{"formula": "dangling bond of a carbon antisite (top-layer silicon site, bonded to three carbon atoms) near the polar-face 4H-SiC–SiO2 interface of model 4", "case": "0.9 Å into the 4H-SiC from interface 1, the Si face, (0001), of 4H-SiC against SiO2, total charge +1, reaction: C-H + H on an anion → bare C + H2", "xc": "r2SCAN", "remark": "one path at one site in one model; the reactants have a lower arrangement; only H's modes are counted; the same calculation in HSE06 missed its lab check", "ZPE correction to the forward barrier (H) [eV]": -0.261, "zero-point correction to the forward migration or reaction barrier for ²H [eV]": -0.184, "zero-point energy correction to the reverse barrier for hydrogen [eV]": -0.007, "zero-point vibrational energy correction to the reverse activation barrier, deuterium isotope [eV]": -0.005, "ZPE(final state) − ZPE(initial state), H isotope [eV]": -0.253, "ZPE correction to the reaction energy (D) [eV]": -0.179}